r²SCAN on r²SCAN+rVV10 geometries gives a surface Ru atom (bonded to H and 9 Ru; level with the adsorbate-free surface's top heavy atom; one of 2 alike) beside the adsorbed product of the step Ru(EtCp)2 → C14H17Ru* + H* (Ru(EtCp)2 dissociates at a C-H bond of an ethyl's CH3) on bare Ru(0001) slab (surface coverage 0.99 nm⁻²) (remark: the product may have lower forms) a ground-state partial charge on Ru from Bader analysis of 0.00 e and a Bader charge on Ru in the core-hole state, including the charge of the hole of -0.28 e.